First-principles data

- amorphous HfO2 surface with an OH density of 6.7 nm⁻², reaction ZrCp(NMe2)3 → Zr(C5H5)(NMe2)2* + NMe2* (ZrCp(NMe2)3 = (cyclopentadienyl)tris(dimethylamido)zirconium), 1.19 nm² cell: optB88-vdW//r2SCAN+rVV10 (remark: not checked against measurements; one patch of a glass that a learned potential made) E(adsorbed products) − E(separated reactants) -0.57 eV
- indium gallium oxide (amorphous, 3 In per 1 Ga), O atom (bonded to 3 In; 2.71 Å from the defect) at an O vacancy holding two H (charge 0; as two H on metals; the missing O was bonded to 2 In and 2 Ga; nearest metals Ga at 2.1 Å, In at 2.1 Å, Ga at 2.2 Å, In at 2.5 Å and Ga at 3.3 Å): LAK on r2SCAN geometries (remark: such values missed their lab check; a learned potential made the glass) C_Q(¹⁷O) -4.02 MHz